[r²SCAN] SrAl₄Sb₂O₁₂ (I4/m, no. 87): energy offset between the first and second valence bands = 0.30 eV
[r²SCAN] Zn₄OF₆ (P4₂/nmc, no. 137): energy offset between the first and second valence bands = 0.00 eV
[r²SCAN] Tl3Zn2SnF9 (P-3m1): energy offset between the first and second valence bands = 1.43 eV
[r²SCAN] weberite-type Ho₃TaO₇: energy offset between the first and second valence bands = 0.06 eV
[r2SCAN+rVV10] KIn(C₂O₄)₂·4H₂O (I4₁/a, no. 88): energy offset between the first and second valence bands = 0.00 eV
[r²SCAN] TiMnCoGe (F4̄3m, no. 216): energy offset between the first and second valence bands = 0.00 eV
[r²SCAN] Cs₂NaAlH₆ (Fm3̄m, no. 225): energy offset between the first and second valence bands = 0.64 eV
[r2SCAN+rVV10] Rb₂SmAcTe₄ (P2/m, no. 10): energy offset between the first and second valence bands = 0.00 eV
[r²SCAN] NaLiZn₂F₆ (C2/c, no. 15): energy offset between the first and second valence bands = 0.00 eV
[r²SCAN] Au₂O₂(SO₄) (Pc, no. 7): energy offset between the first and second valence bands = 0.00 eV
[r2SCAN+rVV10] C₁₃H₉BrN₄ (Cc, no. 9): energy offset between the first and second valence bands = 0.13 eV
[r²SCAN] RbCuH₂ (Fd3̄m, no. 227): energy offset between the first and second valence bands = 0.00 eV